DFT results

[DD-PBE0 on HSE06 geometries] monoclinic ZrO2, Be substitutional on Zr, charge -1, spin 1/2, about C1 symmetry, nucleus: Zr with 7 O at 2.05 to 2.21 Å, 2.2 Å from the atom with the most spin (remark: this charge is never the stable one): ⁹¹Zr quadrupole coupling constant CQ = -29.9 MHz, net spin within the atom's Voronoi cell = -0.015 electrons